DFT results

formula; symmetry; system; theory; ionization potential [eV]
scotlandite (lead sulfite); -; (0 1 0) surface plane, 8.1 Å film; DFT-LDA; 5.90
Zn2SeTe; R3m; (11-20) surface, 6.3 Å film; HSE06@PBE; 6.02
β-Ge3N4; P63/m; (0001) surface, 7.7 Å film; PBE+D3; 5.96
BiSbSe3(1 0 0) surface; #62; 17.4 Å film; r2SCAN meta-GGA; 5.53